ordered RhAsSe0.25S0.75 [R3] was studied in r2SCAN+rVV10 (remark: doubtful: it includes the strain energy of another functional's geometry), where its mixing energy relative to RhAsS and RhAsSe in the P213 structure equals 9.616 meV/atom.